Calculated properties

Task: estimate the r²SCAN+D3(BJ) result for Hf2O6Ti(001) surface (P4_2/mnm) (d_slab = 9.4 Å).
Answer: ionization energy 5.52 eV

Q: What does r²SCAN+rVV10+SOC give for the (110) surface of Zr4AuAg (P4/mmm) (9.2 Å film) (remark: doubtful: it includes the strain energy of another functional's geometry)?
A: The surface energy per unit area is 2.04 J/m².

Task: estimate the r²SCAN+D4 result for neutral antisite In on the Se sublattice (In(Se)) (site 7 of 8) in ordered In0.875Ga0.125Se (P3m1) (supercell of 48 atoms) (remark: doubtful).
Answer: net spin magnetic moment per cell 0.330 μ_B and largest local spin magnetic moment μ_spin 0.040 μ_B

Q: What does r²SCAN+rVV10 give for neutral antisite Mo on the W sublattice (Mo(W)) (next to 3 Se and 3 Te) in MoSe4Te4W3 (P-6m2) (48-site supercell, all Δμ = 0 relative to the elemental phases)?
A: The formation energy E_f is -0.58 eV.

Q: What does r²SCAN+rVV10 give for Zr substituting for Y (Zr(Y)) in MnNi4Y (F-43m) (1 out of 4)?
A: The average DOS within approximately ±0.4 eV of the Fermi level is 0.712 states/eV per atom, the DOS spin polarization near EF is -46.11 %, the net spin magnetic moment per cell is 21.7 μ_B and the largest local spin magnetic moment μ_spin is 4.153 μ_B.

Task: estimate the GGA-PBEsol result for a neutral Ti vacancy in NaTi2Cl6 (P-31m) (27-atom cell) (remark: doubtful: it relaxed to a cell whose proportions differ from the given one's by over 8%).
Answer: net spin magnetic moment per cell 4.999 μ_B and largest local spin magnetic moment μ_spin 1.018 μ_B

Q: What does GAM give for As substituting for S (As(S)) in a sheet of NbS2 (1 out of 24) (remark: doubtful: it includes the strain energy of another functional's geometry)?
A: The substitution energy E_sub is 0.37 eV.

Task: estimate the HSE result for Pb substituting for Ge (Pb(Ge)) in GeTaTi2 (P4/mmm) (1 out of 8).
Answer: average DOS within approximately ±0.4 eV of the Fermi level 0.557 states/eV per atom

Task: estimate the r²SCAN result for Ru5Si4Ta(110) surface (P4/mmm) (d_slab = 4.1 Å).
Answer: surface energy per unit area 2.15 J/m²

Task: estimate the PBEsol+DMFT result for As2CrMo(110) surface (Pmc2_1) (d_slab = 8.7 Å).
Answer: highest long-lived on-site d-electron moment in the paramagnetic (PM) phase 1.831 μ_B and maximum instantaneous local moment of a d shell 2.617 μ_B

Q: What does r²SCAN give for a neutral Zr vacancy (V(Zr)) (site 1 of 2) in O2Zr (C2/m) (O-rich case, periodic cell with 36 atoms) (remark: doubtful: two programs disagree under PBEsol)?
A: The formation energy E_f is 7.72 eV.

Q: What does HSE12s give for AlRhRuSi (F-43m)?
A: The calculated band gap is 0.00 eV.

Task: estimate the vdW-DF3-opt1 result for Br substituting for S (Br(S)) in Ag2HgS2Se2Si (C2) (1 out of 8).
Answer: calculated HOMO-LUMO energy gap ΔEHL 0.000 eV

Q: What does PET-OMAD-S (machine-learned potential) give for Te substituting for Cl (Te(Cl)) (site 1 of 2) in Cl15NiZr6 (Im-3m) (1 out of 30)?
A: The substitution energy E_sub is 2.19 eV.

Q: What does r²SCAN give for La2Sb(101) surface (P4/nmm) (d_slab = 4.1 Å)?
A: The electron work function is 2.68 eV.

Task: estimate the r²SCAN result for Hf2MoSi2Ta (Pmn2_1).
Answer: length of lattice vector a 3.525 Å, lattice parameter b 6.944 Å, unit-cell edge length c 8.308 Å, density ρ 11.27 g/cm3, average nearest-neighbor distance 2.608 Å and shortest interatomic distance d_min 2.533 Å